Calculated properties

Within r2SCAN+rVV10, the etch step (*N)2(*NH)SiCl + HCl(g) + H2O(g) → (*N)(*NH)SiCl2 + *NH + H2O(g) (HCl breaking the Si-N back bond (to *N), with H2O as the proton's relay) on (0001)-oriented β-Si3N4 covered by NH2 and NH species at respective areal densities of 6.0 and 6.0 per nm² (1.50 nm² surface cell) is found to have a highest occupied level of the slab (before the step, relative to vacuum) of -4.51 eV, a lowest unoccupied level of the slab (before the step, relative to vacuum) of -0.60 eV, a highest occupied level of the slab (after the step, with any gaseous product gone, relative to vacuum) of -4.88 eV and a lowest unoccupied level of the slab (after the step, with any gaseous product gone, relative to vacuum) of -0.91 eV. Within r2SCAN+rVV10, the etch step (*GeH)(*Si)2Si(OH) + H2O(g) + H2O(g) → (*Si)2Si(OH)2 + *GeH2 + H2O(g) (H2O breaking the Si-Ge dimer bond, with a second H2O as the proton's relay) on Si0.5Ge0.5(100) fully covered by OH–Si–Ge–H dimers, with the adsorbates on alternating sides of the row (silicon atom with starting bonds of 1.66 Å to oxygen, 2.35 and 2.36 Å to silicon and 2.47 Å to germanium, losing the 2.47 Å bond, 1.22 nm² simulation cell) (remark: its k-points omit Γ, so the gap may be too wide; one random arrangement of the alloy) is found to have a highest occupied level of the slab (before the step, relative to vacuum) of -4.72 eV, a lowest unoccupied level of the slab (before the step, relative to vacuum) of -3.23 eV and a highest occupied level of the slab (after the step, with any gaseous product gone, relative to vacuum) of -4.82 eV. Within r2SCAN+rVV10, the reaction O-H* + SiH2(NHtBu)2 → O-SiH2(NHtBu)* + tBuNH2 (first ligand exchange) on hydroxylated monoclinic-phase HfO2(-111) at 2.3 terminal plus 2.3 bridging OH per nm² (1.31 nm² supercell) is found to have a highest occupied level of the slab (before the step, relative to vacuum) of -7.02 eV, a lowest unoccupied level of the slab (before the step, relative to vacuum) of -2.18 eV, a highest occupied level of the slab (after the step, with any gaseous product gone, relative to vacuum) of -6.20 eV and a lowest unoccupied level of the slab (after the step, with any gaseous product gone, relative to vacuum) of -1.60 eV. The etch step (*O)2SiF2 + HF(g) + H2O(g) → (*O)SiF3 + *OH + H2O(g) (HF breaking the Si-O back bond, with H2O as the proton's relay; once the site has reacted with 1 HF) on α-quartz SiO2 (10-10) slab, vicinal silanol coverage 7.6 nm⁻² (1.31 nm² surface cell) was studied in r2SCAN+rVV10, where its highest occupied level of the slab (before the step, relative to vacuum) equals -8.29 eV, its lowest unoccupied level of the slab (before the step, relative to vacuum) equals -2.08 eV, its highest occupied level of the slab (after the step, with any gaseous product gone, relative to vacuum) equals -8.42 eV and its lowest unoccupied level of the slab (after the step, with any gaseous product gone, relative to vacuum) equals -2.40 eV. The etch step *YF3 + *O + HF(g) + H2O(g) → *YF3-F + *O-H + H2O(g) (HF splitting its H-F bond over YF3 and O, with H2O as the proton's relay) on fluorinated Ia-3 Y2O3(111) carrying 9.3 F per square nanometre (1.94 nm² surface cell) was studied in r2SCAN+rVV10 (remark: one edge is a state of the slab's back; the surface has many forms, and lower ones may exist), where its highest occupied level of the slab (before the step, relative to vacuum) equals -5.62 eV, its lowest unoccupied level of the slab (before the step, relative to vacuum) equals -2.05 eV and its highest occupied level of the slab (after the step, with any gaseous product gone, relative to vacuum) equals -6.13 eV. The etch step (*Ge)2(*GeF)GeF + H2O(g) → (*Ge)2(*GeF)Ge(OH) + HF(g) (H2O replacing F) on (2×1) Ge(100) with one fluorine atom chemisorbed on each atom of the surface dimers (1.28 nm² surface cell) was studied in r2SCAN+rVV10 (remark: its k-points omit Γ, so the gap may be too wide), where its highest occupied level of the slab (before the step, relative to vacuum) equals -7.30 eV, its lowest unoccupied level of the slab (before the step, relative to vacuum) equals -5.94 eV and its highest occupied level of the slab (after the step, with any gaseous product gone, relative to vacuum) equals -6.94 eV. Within r2SCAN+rVV10, the etch step (*Si)2(*SiH)Si• + HCl(g) → (*Si)2(*SiH)SiCl + H(g) (the dangling bond taking Cl from HCl) on (2×1) Si(100) with one hydrogen atom chemisorbed on each atom of the surface dimers (1.18 nm² surface cell) (remark: its k-points omit Γ, so the gap may be too wide) is found to have a highest occupied level of the slab (before the step, relative to vacuum) of -5.10 eV, a lowest unoccupied level of the slab (before the step, relative to vacuum) of -3.97 eV and a highest occupied level of the slab (after the step, with any gaseous product gone, relative to vacuum) of -5.46 eV. Within r2SCAN+rVV10, the etch step (*NH)2(*O)Si(OH) + H2O(g) + H2O(g) → (*NH)2Si(OH)2 + *OH + H2O(g) (H2O breaking the Si-O back bond, with a second H2O as the proton's relay) on a-Si2N2O with coverages of 1.7 nm⁻² for NH2, 3.4 nm⁻² for OH and 3.4 nm⁻² for NH (at the silicon atom that originally has 1.62 and 1.66 Å Si-O bonds and 1.70 and 1.73 Å Si-N bonds, losing the 1.66 Å bond, 1.18 nm² per cell) (remark: its edge-sharing tetrahedra may be unusually reactive; one patch of a glass that a learned potential made; one site of one small amorphous model; the surface is metastable, as it has a lower form) is found to have a highest occupied level of the slab (after the step, with any gaseous product gone, relative to vacuum) of -5.93 eV, a lowest unoccupied level of the slab (after the step, with any gaseous product gone, relative to vacuum) of -1.54 eV and a change in the cell's outward dipole (after the step, with any gaseous product gone, from the surface before the step) of -0.21 e Å. The reaction SiH2Cl2(g) + H* → SiH2Cl* + HCl(g) (exchange with a surface group; the molecule's Cl atom bonds to the surface group's H atom, and the rest of the molecule stays on the surface) at a surface N atom on H-covered AlN(000-1) (H on three top atoms in four, 1.00 nm² cell) was studied in r2SCAN+rVV10 (remark: its k-points omit Γ, so the gap may be too wide), where its highest occupied level of the slab (before the step, relative to vacuum) equals -4.28 eV, its lowest unoccupied level of the slab (before the step, relative to vacuum) equals -0.69 eV and its highest occupied level of the slab (after the step, with any gaseous product gone, relative to vacuum) equals -4.83 eV.